Calculated properties

* the gas-phase dissociation RhCl4⁻ → RhCl3⁻ + Cl: ωB97M-V//ωB97X-D3(BJ) (remark: not checked against measurements; a ground state's spin is unsure) dissociation energy (T = 0 K) 2.43 eV
* neutral Ne atom interacting with a neutral Ba atom in vacuum, energies in the center-of-mass system, collision at zero impact parameter, lowest state found: scalar-relativistic ωB97M-V (remark: not checked against measurements) r_min at 1000 eV 0.510 Å
* polar orthorhombic ZrO2 (space group 29) with cation-site Ca at 3.12% and compensating O vacancies on 1.56% of the O sublattice, ε_biax = +2%, (111) film, one Zr31CaO63 SQS, monodomain, axes: 1 long, 3 along P (P = 0 in fluorite): r2SCAN+rVV10 (remark: not checked against measurements) piezoelectric tensor component e33 -1.26 C m⁻², piezoelectric tensor component e31 -1.80 C m⁻², piezoelectric tensor component e32 -2.01 C m⁻², piezoelectric tensor component e15 -0.28 C m⁻², piezoelectric tensor component e24 0.80 C m⁻²
* gas-phase dissociative ionization e⁻ + AlMe3(OH2) → AlMe3 + H2O⁺ + 2 e⁻: PBE0-D3(BJ)//ωB97X-D3(BJ) (remark: not checked against measurements) thermodynamic threshold energy at 0 K 13.04 eV
* La substituting for Hf in an orthorhombic Hf0.5Zr0.5O2 capacitor with TiN(111) electrodes and 5.6 additional O atoms per nm², z = 2.8 Å from the electrode's outer plane, interface 1, 7 O coordination, 6.3×10¹³ cm⁻²: DFT-r2SCAN (remark: one site in one model) defect-to-electrode electron transfer (Bader charge analysis) -0.37, La–O bond length, the shortest bond of the La atom 2.23 Å, net Bader charge of the La atom 2.00 e
* CH4 adsorbed on Rh(111): r2SCAN+rVV10//rev-vdW-DF2 (remark: the same calculation in rev-vdW-DF2 missed its lab check; the slab's lower magnetic state isn't used) E_ad (negative = bound) -0.21 eV
* a-In–Ga–Zn–O with cation ratio In:Ga:Zn = 2:1:1, In atom (bonded to 4 O at 2.05 to 2.12 Å), quenched, defect-free, sample ID 5: LAK on r2SCAN geometries (remark: such values missed their lab check, which had only other elements; a learned potential made the glass) quadrupole coupling constant C_Q of ¹¹⁵In -312 MHz
* acetylacetone (enol) adsorbed on a free monolayer of WS2, 0.72 intact molecules per nm²: ωB97M-V//r2SCAN+rVV10 (remark: not checked against measurements) energy of adsorption, negative when adsorption is favorable -0.66 eV